Computed values

With GGA-PBEsol, we obtain for a neutral Co-on-Zr antisite (next to 8 Co and 6 Zr) in Zr3Co2Zn (space group P4/mmm) (24-atom cell, from the pure elements) a defect formation enthalpy ΔHf of 1.50 eV. Calculations on the Sn(Au)⁰ defect in Zr₆AuSn (space group #200) (pure-element reservoirs, 32-atom supercell) with optB86b-vdW (remark: doubtful: it includes the strain energy of another functional's geometry) yield a defect formation enthalpy ΔHf of -0.02 eV. With LDA, we obtain for the V(Bi)⁰ defect (next to 3 Al and 1 Ga) in ordered Ga₀.₅Al₀.₅Bi (space group #160) (pure-element reservoirs, 28-atom supercell) (remark: doubtful: it includes the strain energy of another functional's geometry) a defect formation enthalpy ΔHf of 2.72 eV. Calculations on a neutral Mn-on-Y antisite in Y2CrMnO6 (space group P21/c) (40-atom cell, from the pure elements) with HSE06 (remark: not the ground state; doubtful: it includes the strain energy of another functional's geometry) yield a defect formation enthalpy ΔHf of 6.05 eV. With r2SCAN+rVV10, we obtain for the V(B)⁰ defect in RaB₂PbO₆ (space group #148) (pure-element reservoirs, 30-atom supercell) (remark: doubtful: it includes the strain energy of another functional's geometry) a defect formation enthalpy ΔHf of 10.43 eV. With HSE06, we obtain for the V(Se)⁰ defect (next to 2 Bi, 3 In and 1 La) in LaIn₂BiSe₄ (space group #10) (pure-element reservoirs, 32-atom supercell) (remark: doubtful: it includes the strain energy of another functional's geometry) a defect formation enthalpy ΔHf of 2.17 eV. With OFR2, we obtain for the V(Cl)⁰ defect (site 1 of 2) in Na₂SrSnCl₆ (space group #146) (pure-element reservoirs, 30-atom supercell) (remark: doubtful: it includes the strain energy of another functional's geometry) a defect formation enthalpy ΔHf of 3.68 eV. With r2SCAN+rVV10, we obtain for a neutral Pd vacancy in La2PdZn (space group P21/m) (32-atom cell, from the pure elements) (remark: doubtful: it includes the strain energy of another functional's geometry) a defect formation enthalpy ΔHf of 2.29 eV. With mBEEF, we obtain for the Naᵢ⁰ defect in CsNaPb₂Br₆ (space group #146) (pure-element reservoirs, 30-atom supercell) (remark: doubtful: it includes the strain energy of another functional's geometry) a defect formation enthalpy ΔHf of -0.37 eV. With OFR2, we obtain for the Al(Cu)⁰ defect (next to 8 Al and 3 Cu) in Ni₂Cu₄Al₉ (space group #164) (pure-element reservoirs, 45-atom supercell) (remark: doubtful: it includes the strain energy of another functional's geometry) a defect formation enthalpy ΔHf of 1.98 eV. With GGA-PBEsol, we obtain for the V(Ga)⁰ defect (site 1 of 3) in Ga₃AlAs₂Sb₂ (space group #1) (pure-element reservoirs, 32-atom supercell) a defect formation enthalpy ΔHf of 2.57 eV. With HSE06, we obtain for the Hᵢ⁰ defect in Zr₂In (space group #194) (in the zirconium-rich limit, using a cell of 36 atoms) (remark: doubtful: it includes the strain energy of another functional's geometry) a defect formation enthalpy ΔHf of -0.43 eV.